First-principles data

[r2SCAN meta-GGA] monoclinic Ca2MgPt2Al3 in Cm, monoclinic: unscreened free-carrier plasma energy ħω_p = 4.19 eV, smallest principal value of unscreened ħω_p = 3.10 eV, lowest plasmon energy = 13.37 eV, plasmonic FOM (−Re ε/Im ε) at 633 nm = 0.76, solar-weighted absorptance of an optically thick sample = 38 %, VLT (10 nm film) = 41 %
[r2SCAN meta-GGA] ScRh4 in I4/m: unscreened free-carrier plasma energy ħω_p = 3.99 eV, smallest principal value of unscreened ħω_p = 3.62 eV, lowest plasmon energy = 9.81 eV, plasmonic FOM (−Re ε/Im ε) at 633 nm = 0.37, solar-weighted absorptance of an optically thick sample = 29 %, VLT (10 nm film) = 10 %